Calculations on Ta on Ti's site next to a vacancy of Ti in α-Ti [P63/mmc] (in the lowest form on its migration path) with GGA-PBEsol (remark: a rival form or path lies close; this method missed its lab check) yield a lowest principal value of the elastic dipole (positive if it expands the crystal) of -4.9 eV, a middle principal value of the elastic dipole (positive if it expands the crystal) of -4.6 eV and a highest principal value of the elastic dipole (positive if it expands the crystal) of -3.4 eV.
With CCSD(T) with measured sublimation enthalpies, we obtain for the deposition of Rh(s) from RhF$_{6}$(g) and 3/2 SiH$_{4}$(g), releasing 3/2 SiF$_{4}$(g) and 3 H$_{2}$(g) a reaction enthalpy at 298 K of -18.96 eV.
Calculations on the reaction 1/2 N2(g) → N(surface) on silver (111) surface, bare before adsorption, with 4.6 × 10¹⁴ N atoms/cm² adsorbed (simulation cell with a 0.86 nm² cross-section parallel to the surface) with rev-vdW-DF2//r²SCAN+rVV10 (remark: r2SCAN+rVV10 missed its lab check; a rebuilt layer, which a real surface needn't reach) yield a mean reaction energy (from zero up to this coverage) of 2.65 eV and a mean reaction energy (from 3.5 per nm² up to this coverage) of 2.43 eV.
Calculations on ZrCl$_{4}$ adsorbed on fluorinated wurtzite ZnO(0001), with 5.6 bridging F per nm² (coverage 0.92 per nm², reacted: split into ZrFCl3 (with F from the surface, on F and Zn) and Cl (on Zn), 1 Zr-Cl bond opened) with RPBE-D3//r²SCAN+rVV10 (remark: not checked against measurements; the slab has an unscreened polarization field; other products may be lower) yield a reactive adsorption energy from the gas (negative if exothermic) of -2.48 eV.
Calculations on a Zn atom (bonded to 4 O; 3.90 Å from the defect) at interstitial H (charge -1; as H on metal; nearest metals Zn at 1.6 Å, Zn at 1.7 Å, In at 3.3 Å, Zn at 3.5 Å and In at 3.6 Å) in amorphous In-Zn oxide (In:Zn = 1:1) with HSE06 on r²SCAN geometries (remark: such values missed their lab check; a learned potential made the glass; usually not the lowest form at this charge) yield a quadrupole coupling C_Q of ⁶⁷Zn of 33.0 MHz.
With r²SCAN+rVV10, we obtain for 2-atom niobium nucleus on α-cristobalite SiO$_{2}$(101) bearing 4.9 single (non-geminal) silanols per nm² (minimum-energy piled-up or vertical arrangement) a shortest Nb-Nb distance within the cluster of 2.13 Å, a shortest distance to a surface H atom of 2.24 Å, a net Bader charge on the cluster of 0.40 e, a net Hirshfeld spin moment on the cluster of 0.2 μB and an adhesion energy against the free cluster frozen in this shape (positive if bound) of 1.57 eV.
With r²SCAN ΔSCF on r²SCAN+rVV10 geometries, we obtain for a C atom (in a molecule with no bond to the surface; bonded to H and 2 N; C-N 1.32 to 1.34 Å) of intact adsorbed 1,2,4-triazole on (2×1)-reconstructed Si(100) surface with one Si–OH and one Si–H per dimer, all Si–OH on the same side of the row (adsorbate coverage of 0.85 per nm²) (remark: not checked against measurements; the surface is metastable, as it has a lower form) a core-level C 1s binding-energy shift (relative to C bonded to H and 2 N in gaseous triazole, 1.32 and 1.34 Å from its heavy neighbours) of -1.33 eV, an initial-state part of the C 1s shift (relative to C bonded to H and 2 N in gaseous triazole, 1.32 and 1.34 Å from its heavy neighbours) of 0.00 eV and a final-state (screening) part of the C 1s shift (relative to C bonded to H and 2 N in gaseous triazole, 1.32 and 1.34 Å from its heavy neighbours) of -1.33 eV.
With rev-vdW-DF2//r²SCAN+rVV10, we obtain for the reaction O(surface) + 1/2 S2(g) → S(surface) + 1/2 O2(g) on initially bare amorphous-phase Al$_{2}$O$_{3}$ with 5.4 × 10¹⁴ S atoms/cm² incorporated in place of O (simulation cell with a 1.11 nm² cross-section parallel to the surface) (remark: not checked against measurements; a rebuilt layer, which a real surface needn't reach; one patch of a glass that a learned potential made) a mean reaction energy (from zero up to this coverage) of 2.18 eV.
With r²SCAN+rVV10, we obtain for the etch step SOCl2(g) → Cl (on 1 Ge) + SOCl (on 1 Ge and 1 O) (SOCl2 breaking its S-Cl bond) on bare (110)-oriented rutile GeO$_{2}$ surface (computational cell spanning 1.07 nm² in the surface plane) (remark: sensitive to the slab's thickness) a Cl-S distance at the transition state (a bond that the reaction breaks) of 2.57 Å.
Calculations on substitutional rhodium on the carbon site in silicon carbodiimide nitride (Si$_{2}$CN$_{4}$) [#41] (chemical potentials referenced to the elemental phases) with rev-vdW-DF2 with HSE06 band edges (remark: not converged with the cell's size; not checked against measurements) yield a formation energy with Fermi level in mid gap of 5.36 eV and a most stable charge with Fermi level in mid gap of -1 e.
Calculations on the sublimation HgI2(s) → HgI2(g) (layered structure, space group P42/nmc, 8 formula units per primitive cell) with rev-vdW-DF2 (remark: this method missed its lab check on differences between like compounds) yield a change in zero-point energy on sublimation of -0.8 kJ/mol.
Calculations on N on O's site in HfZrO4 [Pc] (on the O site with 2 Hf + 2 Zr neighbours at a mean 2.19 Å, net spin 1 μB at charge +4 and 0 μB at charge +3) with DD-r²SCAN (remark: it has rearranged away from the named sites; one charge is never the lowest (negative U)) yield a transition level above valence band (+4/+3) of 1.48 eV and a transition level below conduction band (+4/+3) of 4.85 eV.